At the rev-vdW-DF2 level, the surface reaction CC(O)CHCO_ads → OCCHCO_ads + C$_{ads}$ over Ru(10-11) (remark: this method missed its lab check) shows an E$_{a}$ from the adsorbed reactant of 0.86 eV.
At the rev-vdW-DF2 level, H$_{2}$ dissociation (H$_{2}$* → 2 H*) on Mo(110) with 1.7 preadsorbed Cp ligands per nm² (periodic surface cell of 1.75 square nanometres) (remark: this method missed its lab check on clean surfaces' barriers) shows an E$_{a}$ from the adsorbed reactant of 0.06 eV, a reverse activation energy relative to the separately adsorbed products of 1.05 eV and an energy of the activated complex relative to the reactant in the gas phase of -0.31 eV.